DFT results

hybrid DFT (HSE06) run on Na3CoF6 [P21/c] finished: calculated E_gap = 4.2 eV
hybrid DFT (HSE06) run on K2CaNpTe4 [P2/m] finished: calculated E_gap = 1.3 eV